DFT results

The (110) surface of ZnPb (Pm-3m) (10.4 Å film) was studied in WC, where its vacuum work function equals 3.79 eV.
A (11-20)-oriented surface of hexagonal ordered WGe0.5Si0.5 (P-6m2) (t_film = 4.7 Å) was studied in r²SCAN, where its vacuum work function equals 4.57 eV.